compound, case, functional, remark, d(F–F) at the defect [Å]
cubic CaF₂, "Fᵢ-V(Ca), trigonal C_3v center, charge q = -1", PBEsol at r2SCAN's lattice, the structure may be metastable in r2SCAN, 1.416